First-principles data

Formula	Case	Method	Remark	Free energy ΔG of the fifth activated complex (2 hydrogen transfers) relative to the separate reactants at 25 °C [kJ/mol]	ΔG for forming the fifth intermediate, an adduct, from the separate reactants at 25 °C [kJ/mol]	Free-energy change at 25 °C on going from the separated reactants to the sixth transition state (cleavage of the Si-N bond) [kJ/mol]	Gibbs free energy of the product complex relative to the separated reactants at 25 °C [kJ/mol]
the aqueous cleavage of the Si-N bond of Si(NHSiH3)F2-NHSiH3 (a cluster model of silicon nitride) by two HF	3 further explicit waters, etchant at 1 mol/L, its parts already together, associative path	ωB97M-V/SMD//B3LYP-D4	this method missed its lab check	-37.9	-62.6	-19.5	-89.4